DFT results

formula & system & functional & remark & result \\
\hline
otherwise adsorbate-free Si(001)-(2×1) & reaction Br* + H* → HBr(g) (recombinative desorption) at the two atoms of one dimer (Si-Br and Si-H), 2.36 nm² cell & r2SCAN+rVV10 & not checked against measurements & reaction energy with products at infinite separation 3.00 eV \\
organosilicate glass (SiCOH) with CH2 as a quarter of its bridges (modelled as Si32C16O48H32) & reaction Si-C + HF → Si-F + H-C of one molecule with one Si-C bond, at one 1.86 Å bond picked for a low transition state, with the attacked Si bonded to 2 O and 2 C, and the leaving C to 2 H and 2 Si at angles of 105°, 106° and 126° to the bond & r2SCAN+rVV10 & this method missed its lab check on reaction energies; the glass is a bond-switching model & net reaction energy E$_{rxn}$ (reference: molecule in vacuum and empty glass matrix, negative values favorable) -1.45 eV \\
amorphous HfO$_{2}$ with 6.7 OH/nm² & reaction O-H* + Hf(OtBu)4 → O-Hf(OtBu)3* + tBuOH (Hf(OtBu)4 = tetrakis(tert-butoxo)hafnium) at a full inhibitor layer of aniline (bound by aniline + OH* → C6H6N* + H2O; 4.2 per nm²), less one molecule per cell,, 1.19 nm² cell & HSE06-D3(BJ)//r2SCAN+rVV10 & not checked against measurements; a surface atom is drawn up, over an unknown barrier; one patch of a glass that a learned potential made & E(adsorbed products) − E(separated reactants) 0.28 eV; reaction energy from the separated reactants to the separated products 0.79 eV \\
reaction H2O* → OH* + H* on Si-terminated CoSi2(111) precovered with 5.4 SiCl per nm² & 1.12 nm² cell & optB88-vdW//rev-vdW-DF2 & not checked against measurements & ΔE$_{rxn}$ (species adsorbed separately) -0.49 eV \\
clean GaP (110) facet & reaction Zn (adatom) + Ga (top layer) → Zn (top layer) + Ga (adatom) (an adatom's exchange into the top layer), 1.25 nm² cell & rev-vdW-DF2//r2SCAN+rVV10 & not checked against measurements & reaction energy, E(products) − E(reactants) 0.09 eV; E$_{rxn}$ to the product, at the best site located -0.23 eV \\
elementary step SiH$_{2}$N(C(CH$_{3}$)(NCH$_{3}$))(CH$_{3}$)* → SiHN(C(CH$_{3}$)(NCH$_{3}$))(CH$_{3}$)* + H* on the (111) surface of copper & - & r2SCAN+rVV10//rev-vdW-DF2 & not checked against measurements & ΔE$_{rxn}$ (species adsorbed separately) 0.14 eV \\
amorphous SiO$_{2}$ with 4.1 OH/nm² & reaction [C4H11O2Si]* + Ru(tmm)(CO)3 → [C4H11O2Si]Ru(tmm)(CO)2* + CO (Ru(tmm)(CO)3 = tricarbonyl(trimethylenemethane)ruthenium) at a full inhibitor layer of butyltrihydroxysilane (bound by Si(nBu)(OH)3 + H* → SiC4H11O2* + H2O; 2.8 per nm²), less one molecule per cell,, 1.45 nm² cell & rev-vdW-DF2//r2SCAN+rVV10 & not checked against measurements; one patch of a glass that a learned potential made; the slab has a lower form & E(adsorbed products) − E(separated reactants) 0.88 eV; reaction energy from the separated reactants to the separated products 1.02 eV \\
the reaction Nb(CH3)3* → Nb(CH3)2* + CH3* on Si-terminated NbSi2(10-12) & - & RPBE//rev-vdW-DF2 & this method puts whole depositions too far uphill; the surface itself rearranges; a bond is so stretched that an adsorbate may be little more than its pieces & ΔE$_{rxn}$ (species adsorbed separately) -0.80 eV \\